[DFT-LDA] orthorhombic KRbAg₂O₄ (Amm2, No. 38) (remark: doubtful: it includes the strain energy of another functional's geometry): mixing enthalpy with respect to Cmcm RbAgO₂ and Cmcm KAgO₂ = 5.765 meV/atom